Q: What does DFT-r2SCAN give for tetragonal Hf3Si2 (P4/mbm, No. 127)?
A: The mass density is 10.96 g/cm^3, the E_compound − E_competing phases is -21 meV per atom, the cohesion energy is 6.53 eV/atom and the DOS at the Fermi level is 0.64 per eV per atom.
Experimentally, Hf3Si2 (P4/mbm) has a density of 10.92 g/cm³ (U3Si2 type).

Q: What does r2SCAN+rVV10 give for defect chalcopyrite cadmium selenogallate?
A: The mass density is 5.28 g/cm^3, the E_compound − E_competing phases is -18 meV per atom and the cohesion energy is 3.33 eV/atom.
In the lab, CdGa2Se4 (I-4) shows a density of 5.32 g/cm³ (defect chalcopyrite).

Task: estimate the r2SCAN+rVV10 result for ZnVAs2S6 (C2).
Answer: mass density 3.71 g/cm^3, E_compound − E_competing phases 156 meV per atom and cohesion energy 3.56 eV/atom

Task: estimate the DFT-r2SCAN result for tetragonal Sc3Au4Zn2 (I4/mmm, No. 139).
Answer: mass density 10.88 g/cm^3, E_compound − E_competing phases 39 meV per atom, cohesion energy 3.89 eV/atom and DOS at the Fermi level 0.22 per eV per atom

Task: estimate the DFT-r2SCAN result for NdVGe3 (P63/mmc).
Answer: mass density 7.14 g/cm^3, E_compound − E_competing phases -3 meV per atom and DOS at the Fermi level 0.15 per eV per atom

Q: What does DFT-r2SCAN give for orthorhombic Ca2Ga2O5 (Ima2, No. 46)?
A: The mass density is 4.58 g/cm^3, the E_compound − E_competing phases is 9 meV per atom and the cohesion energy is 5.30 eV/atom.

Task: estimate the DFT-r2SCAN result for triclinic CaH4P2O8 (calcium dihydrogen phosphate) (P-1, No. 2).
Answer: mass density 2.59 g/cm^3, E_compound − E_competing phases -1 meV per atom and cohesion energy 4.81 eV/atom
In the lab, CaH4P2O8 (P-1) shows a density of 2.546 g/cm³ (anhydrous).

Q: What does r2SCAN+rVV10 give for triclinic Tl3SiTe3 (P-1, No. 2)?
A: The mass density is 7.29 g/cm^3, the E_compound − E_competing phases is -28 meV per atom and the cohesion energy is 3.08 eV/atom.
In experiments on Tl3SiTe3 (P-1), the density is 7.37 g/cm³ (triclinic, X-ray density from lattice parameters).

Task: estimate the DFT-r2SCAN result for tetragonal K4Mg3H10 (I4/mmm, No. 139).
Answer: mass density 1.69 g/cm^3, E_compound − E_competing phases 0 meV per atom and cohesion energy 2.23 eV/atom

Q: What does DFT-r2SCAN give for cubic double perovskite Sr2AlSbO6?
A: The mass density is 5.94 g/cm^3, the E_compound − E_competing phases is -28 meV per atom and the cohesion energy is 5.46 eV/atom.

Task: estimate the r2SCAN+rVV10 result for Cu2CdSiTe2S2 (C2).
Answer: mass density 5.32 g/cm^3, E_compound − E_competing phases 54 meV per atom and cohesion energy 3.57 eV/atom

Task: estimate the DFT-r2SCAN result for trigonal Ti3MoGa2 (P-3m1, No. 164).
Answer: mass density 6.74 g/cm^3, E_compound − E_competing phases -45 meV per atom, cohesion energy 4.72 eV/atom and DOS at the Fermi level 0.44 per eV per atom